Simulation summary

DFT (r2SCAN) predicts that Cu2GaSe3 (Imm2) has a L* (CIELAB colour) of 49, an a* of -6, a CIE b* of -11 and a C*ab of 12.